First-principles data

(111)-oriented Cs₂WSe₄ surface [Pnma, orthorhombic] by r2SCAN+rVV10 => surface formation energy 0.24 J/m^2
(110)-oriented K₃SbS₃ surface [P2₁3, cubic] by r2SCAN+rVV10 => surface formation energy 0.34 J/m^2
(312̄)-oriented TiV₅ surface [C2/m, monoclinic] by DFT (PBEsol) => surface formation energy 2.68 J/m^2
(001)-oriented Fe₅Al₄Si surface [P4/mmm, tetragonal] by r2SCAN meta-GGA => surface formation energy 2.37 J/m^2
AlPSe2S2 [C2], (001) surface by r2SCAN meta-GGA => surface formation energy 0.04 J/m^2
(112)-oriented GaGe₂Sb surface [I4̄2d, tetragonal] by r2SCAN+rVV10 => surface formation energy 0.79 J/m^2
(112)-oriented ordered In₂Se₀.₅S₂.₅ surface [Imma, orthorhombic] by r2SCAN meta-GGA => surface formation energy 0.40 J/m^2
FeRhS4 [P21/c], (100) surface by r2SCAN meta-GGA => surface formation energy 0.56 J/m^2
(011̄4)-oriented Sc₃CuGa₂ surface [P3̄m1, trigonal] by r2SCAN meta-GGA => surface formation energy 1.35 J/m^2
MnFeAl [P4/nmm], (001) surface by r2SCAN meta-GGA => surface formation energy 2.02 J/m^2
Ca3PCl3 [Pm-3m], (310) surface by r2SCAN meta-GGA => surface formation energy 0.56 J/m^2
(202̄5)-oriented ilmenite-type CuVO₃ surface [R3̄, rhombohedral] by r2SCAN meta-GGA => surface formation energy 0.61 J/m^2
(001)-oriented CaCr₂Se₄ surface [P2/m, monoclinic] by r2SCAN meta-GGA => surface formation energy 0.60 J/m^2
(132)-oriented beta-Y₂Si₂O₇ surface [C2/m, monoclinic] by r2SCAN meta-GGA => surface formation energy 1.25 J/m^2
(311)-oriented CuAlCr₄S₈ surface [F4̄3m, cubic] by r2SCAN meta-GGA => surface formation energy 0.81 J/m^2
(311)-oriented MoGa₂ surface [Fddd, orthorhombic] by r2SCAN+rVV10 => surface formation energy 1.86 J/m^2
RbPb2F5 [Immm], (001) surface by r2SCAN+rVV10 => surface formation energy 0.30 J/m^2
(213̄1)-oriented Sc₆IrO₁₂ surface [R3̄, rhombohedral] by r2SCAN meta-GGA => surface formation energy 1.20 J/m^2
(101̄2)-oriented SrGeTeO₆ surface [P312, trigonal] by r2SCAN meta-GGA (remark: may be polar) => surface formation energy 1.07 J/m^2
(110)-oriented Ba(ClO₃)₂ surface [Fdd2, orthorhombic] by r2SCAN meta-GGA => surface formation energy 0.25 J/m^2
(121)-oriented Co₂N surface [Pnnm, orthorhombic] by r2SCAN meta-GGA => surface formation energy 1.36 J/m^2
(101̄1)-oriented TiS surface [P6̄m2, hexagonal] by r2SCAN meta-GGA => surface formation energy 1.57 J/m^2
NaSr2AlP3 [C2/m], (210) surface by r2SCAN meta-GGA => surface formation energy 0.74 J/m^2
(111)-oriented Tl₂S₃ surface [Cmc2₁, orthorhombic] by r2SCAN+rVV10 => surface formation energy 0.32 J/m^2